Q: What does PBEsol give for an aluminum dopant on a cadmium site (AlCd) in Cs$_{2}$CdI$_{4}$ (space group P2$_{1}$/m) (1 in 4)?
A: The net spin magnetization integrated over the cell is 1 μB and the largest atomic spin magnetic moment is 0.305 μB.

Task: estimate the r2SCAN result for Te substituting for Cl (site 3 of 6) in FeCl3 (space group P1) (1 in 24).
Answer: net spin magnetization integrated over the cell 1 μB and largest atomic spin magnetic moment 3.807 μB